Calculations on an O atom (neighbours In at 2.14 Å (which has 4 O), In at 2.28 Å (6 O), In at 2.32 Å (5 O), In at 2.32 Å (6 O); 2.75 Å from the defect) at an O vacancy (charge +1; the missing O was bonded to 2 In and 2 Zn; nearest metals Zn at 2.0 Å, In at 2.1 Å, In at 2.3 Å, Zn at 2.5 Å and In at 3.2 Å) in amorphous In-Ga-Zn oxide (In:Ga:Zn = 1:1:2) with LAK on r²SCAN geometries (remark: not checked against measurements; a learned potential made the glass; this form is never the stable one in HSE06) yield a ¹⁷O isotropic hfcc of -57.8 MHz, a principal ¹⁷O hyperfine coupling constant of smallest magnitude of -49.7 MHz, a principal ¹⁷O hyperfine coupling constant of intermediate magnitude of -49.8 MHz and a principal value of A(¹⁷O) with the largest magnitude of -73.9 MHz. With ωB97M-V//ωB97X-D3(BJ), we obtain for the gas-phase dissociation GaMe(NHMe)⁺ → Ga(NHMe) + CH3⁺ (remark: not checked against measurements) a dissociation energy D_0 of 4.69 eV.